crystal, symmetry, system, method, remark, result
MgIrNi2C, P4/mmm, -, PBEsol+DMFT, -, maximum long-time d-shell magnetic moment in the paramagnetic phase 0.087 μ_B; maximum instantaneous local moment of a d shell 0.987 μ_B; QP mass enhancement 1.241
Ca2ZrSnN4, P2/m, at 6 GPa, DFT-HSE06, -, distance from Ca to its farthest first-shell neighbor 2.461 angstrom; volumetric change -3.306 %
CaTeO4, P2/c, -, DFT-PBEsol, -, lowest Γ-point phonon frequency excluding acoustic modes (imaginary reported as negative) 89.99 1/cm; mean high-frequency relative permittivity 3.901; direction-averaged n(0) 1.975
Cu3Ti, Pmmn, "under uniaxial strain of -1.5% in the [100] direction, other dimensions fixed", DFT-r2SCAN, without LO-TO splitting, highest-frequency Γ mode without LO–TO splitting 285 1/cm
Nb2Ca2O7, C2/m, -, SevenNet-0 (machine-learned potential), -, G_Hill 26.06 GPa; Young's modulus E in the Hill approximation 70.75 GPa; Poisson's ratio (Voigt–Reuss–Hill average) 0.357; longitudinal sound velocity v_l (polycrystalline) 5.857 km/s; polycrystalline transverse sound velocity 2.760 km/s; elastic-constant Debye temperature T_D 361.9 K
Pt2Ti2GeSi, R3m, -, DFT-r2SCAN, -, average electron effective mass 0.57 m0
GaY2P, C2/m, -, DFT-r2SCAN, -, density of states within about 0.4 eV of the Fermi energy 0.451 states/eV per atom; max. Γ phonon freq. (computed cell) 303.6 1/cm
Sr2PdPt, R3m, -, PET-MAD-S 1.6 (machine-learned potential), -, formation energy -0.63 eV atom⁻¹
ordered Sr0.5Ca0.5I2, P2/m, "(100) plane strained biaxially by +2%, remaining dimensions unchanged", HSE06+D3, -, theoretical bandgap energy 4.75 eV
NiNbSi, P4/nmm, -, DFT-r2SCAN, -, volume 13.5 Å³/atom
Fe2PtPd, P4/mmm, +0.8% biaxial strain in the (001) plane, DFT-PBEsol, -, net magnetic moment μ 1.64 μB/atom
wolframite-type MoNiO4, -, +2.4% axial strain in the [100] direction, HSEsol, not the ground state, volume 10.3 Å³/atom